Computed values

r2SCAN with independent particles and HSE06's gap predicts that GeSe$_{2}$ (Fdd2) (gap: HSE06, wavelength: 589, thickness: 500) has a polarization-dependent absorption edge shift of 0.03 eV, an α at λ = 589 nm of 0.00 per μm, a maximum theoretical power conversion efficiency (PCE) of a solar absorber layer 500 nm thick of 11.5 % and an ε$_{∞}$ (IPA) of 6.58.
r2SCAN+D4 with independent particles and HSE06's gap predicts that Sb3AsTe6 (R3m) has a polarization-dependent absorption edge shift of 0.02 eV, a maximum theoretical power conversion efficiency (PCE) of a solar absorber layer 500 nm thick of 12.2 %, an ε$_{∞}$ (IPA) of 41.08 and an α at λ = 589 nm of 123.07 per μm.